DFT results

[PET-OMAD-S (machine-learned potential)] Ga5PAs3Sb in Imm2, #44: volume = 23 Å³ per atom
[DFT-LDA] VS2 in R-3m, #166: density of states within about 0.4 eV of the Fermi level = 0.608 states/eV per atom
[r2SCAN+rVV10] ordered VCl0.5I2.5 in Amm2, #38: volume = 34 Å³ per atom
[GGA-PBEsol] PtI3 in P321, #150: density of states within about 0.4 eV of the Fermi level = 0.750 states/eV per atom
[GGA-PBEsol] NbP2 in C2/m, #12, +3% biaxial strain in the (001) plane: volume = 16 Å³ per atom
[TASK] CaCdPH in P63mc, #186, +2% biaxial strain in the (0001) plane: theoretical band gap = 2.2 eV
[PET-OMat-S (machine-learned potential)] MnFeHfGa2 in I-4m2: lowest optical phonon at the zone centre (negative if imaginary) = 80.69 cm⁻¹
[MGGAC] CrCoPt2 in P4/mmm, #123, +3% biaxial strain in the (001) plane: net moment = 1.4 μB per atom